HSE06 hybrid DFT predicts that the (010) surface of ScZr2Au6 (C2/m) (7.7 Å film) has a workfunction of 4.49 eV.

HSE06+D3(BJ) gives GaIn5Se4S2 (P3m1) a computed largest energy gap near the Fermi level of 1.310 eV and a computed E_gap (HOMO-LUMO) of 1.310 eV.

HISS gives Se-site As (site 2 of 5) in Sn4TaSe10 (P-3m1) (on 1 of 30 sublattice sites) a DOS near EF (about ±0.4 eV) of 0.190 states/eV per atom.

MACE-MPA-0 (machine-learned potential) predicts that a (001)-oriented Pd8Ti surface (I4/mmm) (film 3.9 angstroms in thickness) has a surface energy per unit area of 1.50 J/m².

HSE06 hybrid DFT predicts that Ru2CeP2 (I4/mmm) (remark: doubtful: it includes the strain energy of another functional's geometry) has a heat of formation of -1.25 eV per atom.

DFT (PBEsol) predicts that the (101) surface of SrRh2Sn2 (I4/mmm) (8.2 Å film) has a surface energy per unit area of 1.24 J/m².

rev-vdW-DF2 predicts that Nb5Se4 (I4/m) has a DOS near EF (about ±0.4 eV) of 0.559 states/eV per atom.

r2SCAN+D3(BJ) gives a free-standing 2D crystal of Bi2BaO4 (C2/m) (2 layers thick) an average nearest-neighbor distance of 2.147 Å, a separation of the outermost nuclei along the surface normal of 16.87 Å and an average interlayer distance d of 9.819 Å.

SCAN+rVV10 gives Ti-site Mo in BaTiO3 (barium titanium oxide) (Amm2) (on 1 of 8 sublattice sites) a total spin moment ms of the cell of 2 Bohr magnetons and a largest single-site spin moment (m_max) of 1.387 Bohr magnetons.

DFT (PBEsol) predicts that a (100) film of CaZn2GaAl (about 10 Å thick ({100} on the underlying tetragonal axes), with Sn for the outermost Al) has a workfunction of 4.01 eV.

SOGGA predicts that the (010) surface of Sr2Ag2Ge (C2/c) (6.0 Å film) has a DOS near EF (about ±0.2 eV) of 0.712 states/eV per atom.

r2SCAN+D3(BJ)-ATM gives Al-site Ge (site 2 of 3) in Al3InP3As (P1) (on 1 of 12 sublattice sites) (remark: doubtful: it includes the strain energy of another functional's geometry) a ΔE_sub of 2.32 eV.

r2SCAN meta-GGA gives a neutral Al vacancy (site 2 of 2) in Sc5Al3N8 (P4mm) (32-atom cell) a mean radial shift ⟨Δr⟩ of the defect's first neighbours (negative if inward) of 0.160 Å and a maximum atomic displacement in the host lattice of 0.253 Å.

EAM (force field) gives Mo3Ta2Ti (P4/mmm) a single-crystal elastic constant C44 of 99.53 GPa, a ν_VRH of 0.316, a longitudinal sound velocity vl (polycrystalline) of 5.242 km s⁻¹, a transverse elastic wave velocity in the polycrystal of 2.721 km s⁻¹ and an elastic Debye temperature θD of 355.5 K.

DFT (PBEsol) gives BaSrTa2Ir2 (P4mm) a computed Eg of 0.00 eV.

rev-vdW-DF2 predicts that Cu-site Pt (next to 2 Cu and 4 Zn) in Zn5Cu4Ba2 (C2/m) (25% Pt substitution) has a DOS near EF (about ±0.4 eV) of 0.423 states/eV per atom.

r2SCAN meta-GGA predicts that a (001)-oriented Zn2Mg surface (C2/c) (film 12.1 angstroms in thickness) has a surface energy per unit area of 0.52 J/m².

HISS+SOC predicts that Mg6Pd2AlGa (Pmm2) (remark: doubtful: it includes the strain energy of another functional's geometry) has a ΔH_mix relative to Mg3PdGa (Pmmn) and Mg3PdAl (Pmmn) of 0.977 meV/atom.

r2SCAN+D3(BJ) gives a (100)-oriented SnSi4C2Ge3 surface (Imm2) (film 7.0 angstroms in thickness) an E_vac − E_CBM of 4.56 eV.

r2SCAN+rVV10 predicts that Ga-site Ge in Ga2SrB2O7 (R32) (25% Ge substitution) (remark: doubtful) has a total spin moment ms of the cell of 0.440 Bohr magnetons and a largest single-site spin moment (m_max) of 0.077 Bohr magnetons.

HSE06 hybrid DFT gives a free-standing 2D crystal of PtHf2Se3Te3 an E_vac − E_CBM of 4.36 eV.

HSE12s gives Sr2ZnO3 (C2/c) a computed Eg of 4.49 eV.

DFT (PBEsol) gives Mo6WNb3 (P21/m) a cell volume per atom of 15.9 Å³/atom.

HSE06 hybrid DFT gives a (010)-oriented ZnBeS2 surface (Pmn21) (film 7.2 angstroms in thickness) a computed Eg of 4.15 eV.